r2SCAN predicts that La2NiGaO6 (C2/m) (spins alternating (110) planes) has a net magnetic moment μ of 0.00 μ_B/atom.
r2SCAN predicts that Cs₂FeF₆ (P3̄m1) (AFM stacking of FM (101̄0) layers) has a net magnetic moment μ of 0.02 μ_B/atom.
LDA predicts that Fe₂Ni₉Sn (P4/mmm) has a net magnetic moment μ of 0.82 μ_B/atom.
PBEsol predicts that MnBAsO (Pmc2₁) (at 12 GPa) has a net magnetic moment μ of 0.00 μ_B/atom.
PBEsol gives manganese tetraboride (Immm) ((100)-plane biaxial strain: -2.4%) a net magnetic moment μ of 0.11 μ_B/atom.
PBEsol gives TaRuNi₄ (F4̄3m) a net magnetic moment μ of 0.18 μ_B/atom.
SCAN+rVV10 gives Fe₂Pt₃Pd₂ (C2/m) (magnetic ordering: UUD) a net magnetic moment μ of 0.33 μ_B/atom.
rev-vdW-DF2 gives CrAs₂Se₆ (R3) ((0001)-plane biaxial strain: +1.6%) a net magnetic moment μ of 0.22 μ_B/atom.